DFT results

Crystal	System	Theory	Remark	Result
amorphous SiO$_2$ with 4.1 OH/nm²	band of the Si-O stretch of OH bonded to Si (mixed with the symmetric Si-O stretch of OH bonded to Si; motion of the slab's own bonds; the 3rd highest in wavenumber of 3 such; one mode per cell) at the reacting site after the step O-H* + SiMe3Cl → O-SiMe3* + HCl, 1.5 nm² supercell	r2SCAN+rVV10	one small patch, and a learned potential made the glass; the product may have lower forms	average length of the stretching bonds 1.631 angstrom; axial component of the bond's Cartesian interatomic force constant 26.0 eV/Å²; contribution of the assigned motion to the band 38 %
amorphous InGaZnO$_4$ with 6.9 OH/nm²	band of the C-C stretch of CH3 bonded to C (mixed with the rock of CH3 bonded to C; skeletal bend at C bonded to three C and N; the highest in wavenumber of 4 such; 2 modes per cell) at the reacting site before the step O-SiH2(NHtBu)* + H2O → O-SiH2(OH)* + tBuNH2 (earlier: SiH2(NHtBu)2 binds at O-H and loses NHtBu as tBuNH2), 1.2 nm² supercell	r2SCAN+rVV10	one small patch, and a learned potential made the glass	average length of the stretching bonds 1.529 angstrom; axial component of the bond's Cartesian interatomic force constant 16.7 eV/Å²; contribution of the assigned motion to the band 36 %
β-Si$_3$N$_4$(0001) with 6.0 OH/nm² and 6.0 NH/nm²	band of the antisymmetric Si-N stretch of NH bonded to two Si (mixed with the Si-O stretch of OH bonded to Si; bend of OH bonded to Si; 11 modes per cell), 1.5 nm² supercell	r2SCAN+rVV10	-	average length of the stretching bonds 1.717 angstrom; axial component of the bond's Cartesian interatomic force constant 19.5 eV/Å²; contribution of the assigned motion to the band 40 %
hydroxylated α-Al2O3(0001), with 15.3 bridging OH per nm²	band of the O-H stretch of hydrogen-bonded OH bonded to Hf (one mode per cell) at the reacting site after the step O-H* + O-Hf(OH)3* → (O)2Hf(OH)2* + H2O (earlier: HfCl4 binds at O-H and loses Cl as HCl, then H2O replaces the grafted group's Cl with OH, releasing HCl (three times)), 1.4 nm² cell	r2SCAN+rVV10	the product may have lower forms	average length of the stretching bonds 0.966 angstrom; axial component of the bond's Cartesian interatomic force constant 47.7 eV/Å²; hydrogen-bonding distance r(H···O) 2.16 angstrom
Si(100)-(2×1), with one H on each dimer atom	band of the Si-H stretch of SiH bonded to three Si (the higher in wavenumber of 2 such; one mode per cell) at the reacting site after the step Si-H* + Hf(MeCp)2Me(OMe) → Si-Hf(MeCp)2(OMe)* + CH4, 1.2 nm² cell	rev-vdW-DF2	the product may have lower forms	average length of the stretching bonds 1.498 angstrom